DFT results

HSE06 hybrid DFT predicts that TbNdCs$_{2}$Te$_{4}$ [Pmma] (remark: 4f levels left out) has a computed minimum vertical gap between the valence and conduction bands of 1.97 eV and a computed band gap including spin-orbit coupling of 1.68 eV.
HSE06 hybrid DFT gives Lu$_{3}$Sb$_{5}$O$_{12}$ [I-43m] a computed minimum vertical gap between the valence and conduction bands of 4.24 eV.
r2SCANh predicts that GaTaMo2Te3 [P21/m] has a computed minimum vertical gap between the valence and conduction bands of 0.45 eV, a D$_{calc}$ of 7.49 g/cm³ and an energy relative to competing phases of 125 meV atom⁻¹.
HSE06 hybrid DFT gives MgLa$_{2}$SiO$_{6}$ [R-3] a computed minimum vertical gap between the valence and conduction bands of 5.61 eV and a computed band gap including spin-orbit coupling of 5.41 eV.
r2SCAN+U predicts that FeMoB$_{2}$O$_{6}$ [R-3] has a computed minimum vertical gap between the valence and conduction bands of 1.66 eV.
r2SCAN meta-GGA predicts that Be2PN3 [Cc] has a computed minimum vertical gap between the valence and conduction bands of 4.23 eV.
HSE06+D3 predicts that AlScTeS$_{2}$ [P-3m1] has a computed minimum vertical gap between the valence and conduction bands of 3.06 eV, a computed band gap including spin-orbit coupling of 2.50 eV, a D$_{calc}$ of 3.65 g/cm³ and an energy relative to competing phases of 86 meV atom⁻¹.
HSE06 hybrid DFT gives Na$_{22}$Ge$_{4}$S$_{9}$ [P1] a computed minimum vertical gap between the valence and conduction bands of 1.31 eV and a computed band gap including spin-orbit coupling of 1.31 eV.